Simulation summary

Compound; Symmetry; Case; Theory; Result
L12 Al3Y; Pm-3m; -; r2SCAN; lowest q = 0 optical phonon frequency ν_opt (minus sign if imaginary) 178.8 1/cm
TaAlO4; Cmmm; -; PBEsol; "lowest q = 0 optical phonon frequency ν_opt (minus sign if imaginary) 108.0 1/cm; mean high-frequency relative permittivity 4.700"
tetragonal perovskite TiPbO3; -; -1.5% axial strain in the [100] direction; PET-OMAD-S (machine-learned potential); lowest q = 0 optical phonon frequency ν_opt (minus sign if imaginary) 94.47 1/cm
KLaTi2O6; Amm2; -; PBE; lowest q = 0 optical phonon frequency ν_opt (minus sign if imaginary) 58.99 1/cm